Simulation summary

With r2SCAN+rVV10, we obtain for KZn2TlSb2 (P-3m1, No. 164) a volume of 29.6 Å³/atom.
With r²SCAN, we obtain for U3NpOs2 (Cm) a volume of 18.4 Å³/atom.
With r²SCAN, we obtain for Y3InC3 (Pmma, No. 51) a volume of 18.7 Å³/atom.
With r²SCAN, we obtain for TiNi15Zn4 (P4/mmm, No. 123) a volume of 11.1 Å³/atom.
With r²SCAN, we obtain for CuNiSe4 (C2/m) a volume of 18.5 Å³/atom.
Calculations on Pb2CrUO6 (C2/m, No. 12) with r2SCAN+U yield a volume of 13.8 Å³/atom.
Calculations on ordered Zr0.5Ti1.5Co (Cmcm, No. 63) with r²SCAN yield a volume of 15.6 Å³/atom.
With r2SCAN+rVV10, we obtain for Ba4HfS6 (R-3c, No. 167) a volume of 28.2 Å³/atom.